a regular Si atom (as a self-trapping site) near the interface of HfO2/SiO2 on Si0.75Ge0.25(001) strained to Si, 2.4 Å into the amorphous SiO2 from interface 1, the upper (001) face of Si0.75Ge0.25 against SiO2, at a site bonded to 4 O, Fermi level at the VBM of Si0.75Ge0.25
functional: HSE06
remark: one site in one model; not checked against measurements
formation energy from the neutral site as built (charge 0): 0.00 eV